Q: What does HSE12s give for tetragonal Mg2Sc2Ag3Zn (P-4m2, No. 115)?
A: The density of states N(E) averaged over approximately E_F ± 0.2 eV is 0.549 states/eV per atom.

Q: What does rVV10 give for trigonal Hf3S2Se2Te2 (P3m1, No. 156) ((0001) plane strained biaxially by -1.5%)?
A: The density of states N(E) averaged over approximately E_F ± 0.2 eV is 0.248 states/eV per atom, the strain-induced change in total energy is 4.234 meV atom⁻¹ and the average in-plane normal stress (+ tensile, − compressive) is -1.638 GPa.

Task: estimate the DFT (LDA) result for TiNbCN (P4/mmm) (on the lattice of ZrNbCN).
Answer: density of states N(E) averaged over approximately E_F ± 0.2 eV 0.427 states/eV per atom and average band velocity magnitude at E_F 6.594 10⁵ m/s

Task: estimate the WC result for Ag4Pt2GaGe (P-6m2).
Answer: density of states N(E) averaged over approximately E_F ± 0.2 eV 0.423 states/eV per atom

Q: What does DFT-PBEsol give for rhombohedral ZrP (R3m, No. 160)?
A: The density of states N(E) averaged over approximately E_F ± 0.2 eV is 0.234 states/eV per atom, the average band velocity magnitude at E_F is 3.608 10⁵ m/s, the direction-averaged Drude plasma frequency is 2.084 eV, the intraband plasma energy for polarisation parallel to the basal plane is 2.310 eV, the c-axis Drude plasma frequency is 1.536 eV and the ρ_0λ averaged over transport directions is 42.80 10⁻¹⁶ Ω m².

Task: estimate the DFT (r2SCAN) result for Nb2Ag (P4/nmm).
Answer: density of states N(E) averaged over approximately E_F ± 0.2 eV 0.767 states/eV per atom, direction-averaged Drude plasma frequency 4.574 eV, intraband plasma energy for polarisation parallel to the basal plane 4.631 eV, c-axis Drude plasma frequency 4.456 eV, ρ_0λ averaged over transport directions 11.59 10⁻¹⁶ Ω m² and ab-plane ρ × λ 10.85 10⁻¹⁶ Ω m²

Q: What does PBEsol+D3(BJ) give for In2AlP2Sb (P3m1)?
A: The density of states N(E) averaged over approximately E_F ± 0.2 eV is 0.063 states/eV per atom.

Task: estimate the rev-vdW-DF2 result for rhombohedral Lu2RuNi3 (R-3m, No. 166) ((10-10) plane strained biaxially by -3.6%).
Answer: density of states N(E) averaged over approximately E_F ± 0.2 eV 0.912 states/eV per atom

Task: estimate the DFT-PBEsol result for NiAs-type SnCu (P63/mmc) (+1.2% biaxial strain in the (10-10) plane).
Answer: density of states N(E) averaged over approximately E_F ± 0.2 eV 0.333 states/eV per atom, average band velocity magnitude at E_F 11.46 10⁵ m/s, strain-induced change in total energy 2.323 meV atom⁻¹ and average in-plane normal stress (+ tensile, − compressive) 1.650 GPa

Q: What does HISS+SOC give for tetragonal YScCuAg (P4mm, No. 99) (lattice parameters set to YScAuAg values)?
A: The density of states N(E) averaged over approximately E_F ± 0.2 eV is 0.566 states/eV per atom and the average band velocity magnitude at E_F is 5.130 10⁵ m/s.

Q: What does DFT-PBEsol give for InNbCu4 (F-43m)?
A: The density of states N(E) averaged over approximately E_F ± 0.2 eV is 0.726 states/eV per atom, the spin polarization near the Fermi level is 48.97 %, the polycrystalline shear modulus in the Voigt-Reuss-Hill approximation is 48.17 GPa, the E_VRH is 131.0 GPa, the stiffness matrix element C11 is 197.2 GPa and the stiffness matrix element C12 is 134.7 GPa.

Task: estimate the DFT (r2SCAN) result for tetragonal Ga3NSb2 (I-4m2, No. 119).
Answer: density of states N(E) averaged over approximately E_F ± 0.2 eV 0.217 states/eV per atom